{"compound": "free-standing (111) slab of nonpolar orthorhombic (Pbcn) Hf₀.₅Zr₀.₅O₂ with 8 cation layers", "system": "indices based on a 4.9 × 5.7 × 5.2 Å unit cell, layered Hf/Zr ordering, bare surfaces", "method": "one-shot HSE06 on r2SCAN+rVV10 orbitals and geometries", "remark": "not checked against measurements; it may have no barrier to the lower form; only metastable; the k-mesh can miss a band edge", "electron affinity Eea of the termination with the higher vacuum energy, using the bulk conduction band edge [eV]": 2.23, "bulk-referenced electron affinity (lower-vacuum-level side) [eV]": 1.98}